Computed values

LaNi2Zn3 in P6/mmm; DFT-r2SCAN; shear modulus G 41 GPa; modulus of elasticity in tension 108 GPa
SnZrNa2Te4 in No. 13; r2SCAN+rVV10; shear modulus G 21 GPa; modulus of elasticity in tension 51 GPa
BaVO6P in No. 14; DFT-r2SCAN; shear modulus G 34 GPa; modulus of elasticity in tension 87 GPa
Sc8Cs6O15 in No. 12; DFT (LDA); shear modulus G 34 GPa; modulus of elasticity in tension 89 GPa
Cu2BiO3 in No. 11; r2SCAN+U+rVV10; shear modulus G 20 GPa; modulus of elasticity in tension 55 GPa
Ta17Se3S4 in No. 129; r2SCAN+rVV10; shear modulus G 63 GPa; modulus of elasticity in tension 157 GPa
In4HfCs4SiP8 in No. 23; DFT-PBEsol; shear modulus G 15 GPa; modulus of elasticity in tension 37 GPa
Ti12Si17As7 in No. 38; DFT-r2SCAN; shear modulus G 107 GPa; modulus of elasticity in tension 253 GPa
FeNi11Ca4O16 in No. 2; r2SCAN+U; shear modulus G 95 GPa; modulus of elasticity in tension 241 GPa
Ti2Pb2Rb2O7 in No. 164; DFT-r2SCAN; shear modulus G 19 GPa; modulus of elasticity in tension 49 GPa
TaCuAg2S4 in No. 111; DFT-r2SCAN; shear modulus G 15 GPa; modulus of elasticity in tension 37 GPa
TaHf2Si2 in No. 127; DFT-PBEsol; shear modulus G 120 GPa; modulus of elasticity in tension 294 GPa